- Au3Cu2Pd3(100) surface (Immm), film thickness 7.8 Å: vdW-DF3-opt2 DOS within ~0.2 eV of EF 0.495 states/eV per atom